DFT results

With r²SCAN, we obtain for substitutional Al on an In site with added F near the amorphous HfO₂/amorphous In₂O₃ interface (within non-crystalline In₂O₃, 3.0 Å from interface no. 1) (remark: one site in one model; not checked against measurements) a binding energy (positive if bound) relative to a free F atom (charge +1 before and after) of 3.99 eV, a binding energy (positive if bound) relative to a free F atom (charge 0 before and after) of 3.45 eV and a binding energy (positive if bound) relative to a free F atom (Fermi level at the VBM of amorphous In2O3) of 2.85 eV. Calculations on a •In≡P2O dangling bond with an added F, near the Al₂O₃/InP(001) interface with In termination (0.4 Å into the InP from interface 1, its upper cation-terminated (001) face against Al₂O₃) with r²SCAN (remark: one site in one model; includes a wider rearrangement of the stack; the site was built around H, so may be tight; a lower structure may be missing; the passivant also bonds to other atoms; not checked against measurements) yield a binding energy (positive if bound) relative to a free F atom (Fermi level at the VBM of InP) of 4.32 eV and a binding energy (positive if bound) relative to a free F atom (Fermi level at mid-gap of InP) of 4.83 eV. Calculations on an interfacial N dangling bond backed by two Si and one Ga, with F added, in Si₃N₄ on the polar faces of GaN (1.4 Å into amorphous Si₃N₄ from interface 1 (Ga face, (0001), of GaN)) with HISS (remark: one site in one model; the site was built around H, so may be tight; a lower structure may be missing; not checked against measurements) yield a binding energy (positive if bound) relative to a free F atom (Fermi level at mid-gap of GaN) of 1.07 eV and a binding energy (positive if bound) relative to a free F atom (Fermi level at the CBM of GaN) of -0.96 eV. With HISS, we obtain for an extra F atom at the dangling bond of a C atom bound to three Si atoms in the vicinity of the SiO₂/4H-SiC(112̄0) interface (Δz = 0.9 Å into 4H-SiC from interface 2) (remark: one site in one model; the site was built around H, so may be tight; a lower structure may be missing; not checked against measurements) a binding energy (positive if bound) relative to a free F atom (charge 0 before and after) of 3.01 eV, a binding energy (positive if bound) relative to a free F atom (Fermi level at the VBM of 4H-SiC) of 3.01 eV and a binding energy (positive if bound) relative to a free F atom (Fermi level at mid-gap of 4H-SiC) of 3.01 eV. With HISS, we obtain for a Ge dangling bond with three O back-bonds plus an added F atom near the interface between GeO₂ and Ge(111) (within non-crystalline GeO₂, 5.9 Å from interface no. 2) (remark: one site in one model; the site was built around H, so may be tight; a lower structure may be missing; not checked against measurements) a binding energy (positive if bound) relative to a free F atom (charge 0 before and after) of 5.39 eV and a binding energy (positive if bound) relative to a free F atom (Fermi level at the CBM of Ge) of 5.26 eV. With r²SCAN, we obtain for an F-decorated O vacancy near the Al₂O₃ interface on the As-terminated In₀.₅Ga₀.₅As(001) surface (located 5.2 Å into the amorphous Al₂O₃ film from interface 1, the upper As-terminated (001) In₀.₅Ga₀.₅As surface) (remark: one site in one model; a lower structure may be missing; not checked against measurements) a binding energy (positive if bound) relative to a free F atom (Fermi level at the VBM of In0.5Ga0.5As) of 6.29 eV, a binding energy (positive if bound) relative to a free F atom (Fermi level at mid-gap of In0.5Ga0.5As) of 6.38 eV and a binding energy (positive if bound) relative to a free F atom (Fermi level at the CBM of In0.5Ga0.5As) of 6.48 eV. With HSE06, we obtain for oxygen vacancy with incorporated fluorine near the interface between amorphous HfO₂ and the amorphous InGaZn₄O₇ beneath it (within non-crystalline HfO₂, 0.2 Å from interface no. 1) (remark: one site in one model; includes a wider rearrangement of the stack; the defect moves or rebonds away from this site; its depth differs with its charge; not checked against measurements) a binding energy (positive if bound) relative to a free F atom (charge +1 before and after) of 6.83 eV. With HISS, we obtain for oxygen vacancy with incorporated fluorine near the interface between amorphous Hf₀.₅Zr₀.₅O₂ and the amorphous SiO₂ beneath it (within non-crystalline Hf₀.₅Zr₀.₅O₂, 0.3 Å from interface no. 1) (remark: one site in one model; includes a wider rearrangement of the stack; its depth differs with its charge; not checked against measurements) a binding energy (positive if bound) relative to a free F atom (Fermi level at the CBM of amorphous Hf0.5Zr0.5O2) of 7.01 eV. With HSE06, we obtain for substitutional N on an O site with added F near the amorphous Al₂O₃/amorphous InGaZnO₄ interface (within non-crystalline InGaZnO₄, 0.2 Å from interface no. 1) (remark: one site in one model; includes a wider rearrangement of the stack; its depth differs with its charge; not checked against measurements) a binding energy (positive if bound) relative to a free F atom (charge +4 before and after) of 4.35 eV, a binding energy (positive if bound) relative to a free F atom (charge +3 before and after) of 4.71 eV and a binding energy (positive if bound) relative to a free F atom (Fermi level at mid-gap of amorphous InGaZnO4) of 3.73 eV. Calculations on an O vacancy with added F near the interface of amorphous HfO2 on amorphous Al2O3 (5.0 Å into the amorphous Al2O3 from interface 1) with r²SCAN (remark: one site in one model; includes a wider rearrangement of the stack; an unsure charge correction; not checked against measurements) yield a binding energy (positive if bound) relative to a free F atom (charge +1 before and after) of 7.14 eV. With HSE06, we obtain for an interfacial N dangling bond backed by two Si and one Ga, with F added, in Si₃N₄ on the polar faces of Al₀.₂₅Ga₀.₇₅N (1.3 Å inside a-Si₃N₄, from interface 1, the metal face (0001) of Al₀.₂₅Ga₀.₇₅N against Si₃N₄) (remark: one site in one model; the site was built around H, so may be tight; a lower structure may be missing; the passivant also bonds to other atoms; not checked against measurements) a binding energy (positive if bound) relative to a free F atom (Fermi level at the VBM of Al0.25Ga0.75N) of 0.41 eV. Calculations on an N dangling bond (backed by three Ga) with added F near the interface of SiO2 on the polar faces of GaN (1.1 Å into the GaN from interface 2, the N face, (000-1), of GaN against SiO2) with HISS (remark: one site in one model; the site was built around H, so may be tight; a lower structure may be missing; not checked against measurements) yield a binding energy (positive if bound) relative to a free F atom (charge 0 before and after) of 2.13 eV, a binding energy (positive if bound) relative to a free F atom (Fermi level at the VBM of GaN) of 2.13 eV and a binding energy (positive if bound) relative to a free F atom (Fermi level at mid-gap of GaN) of 2.13 eV.